When rhombohedral CuAlTi2O6 in R3 ((0001)-plane biaxial strain: -2.25%) is calculated with DFT (PBEsol) (remark: doubtful), the electron effective mass is 2.78 m_e.